DFT results

compound  symmetry  method  alloy formation enthalpy from the Cm parent compounds Pb2CdS2Se and Pb2HgS2Se [meV per atom]
HgCdPb4S4Se2  P1  DFT (LDA)  0.514